Simulation summary

| crystal | symmetry | case | theory | remark | result |
|---|---|---|---|---|---|
| ZnMgGeO4 | Imma | - | DFT-HSE06 | - | calculated E_gap 4.21 eV |
| AlV2 | Cmcm | - | PET-OMat-S (machine-learned potential) | without LO-TO splitting | top zone-centre optical mode 377 cm^-1 |
| PbGeSi4 | Imm2 | - | DFT-r2SCAN | - | Debye characteristic temperature from elastic data 381.8 K |
| BiGaMg2O6 | R3 | -3% biaxial strain in the (10-10) plane | DFT-r2SCAN | - | c lattice constant 13.53 Å; calculated density 6.671 g/cm^3; mean distance to the closest neighbouring atom 1.970 Å; minimum first-shell distance around Mg 1.974 Å; maximum first-shell bond length around magnesium 2.162 Å; strain along the (10-10) plane normal 2.401 % |
| Nb4Ta3Ti | P4/mmm | - | DFT-HSE06 | - | formation energy per atom 0.04 eV/atom |
| TiZr5O6 | P-6 | - | rSCAN | - | density of states within about 0.4 eV of the Fermi energy 0.087 states/eV per atom |
| glaserite-type V2ScK3O8 | - | - | DFT-HSE06 | - | calculated Eg (direct) 4.902 eV |
| Sr2Cu2HgO2Se2 | I4/mmm | - | MACE-MPA-0 (machine-learned potential) | - | atomic volume 19.2 Å^3/atom |